Formula  Symmetry  Case  Theory  Remark  Energy relative to the P3m1 ordering [meV/atom]
trigonal ordered SnS$_{0.5}$Se$_{1.5}$  #164  P$\bar{3}$m1 atomic arrangement with 25% mixed pairs  PBE+rVV10L  doubtful: it includes the strain energy of another functional's geometry  0.149
trigonal HfMoN$_{2}$  #164  P$\bar{3}$m1 atomic arrangement with 25% mixed pairs  PET-OMat-S (machine-learned potential)  -  0.116